Calculated properties

compound & symmetry & method & calculated energy band gap [eV] \\
\hline
O6 Pb2 Ti1 Zr1 & #123 & WC & 1.63 \\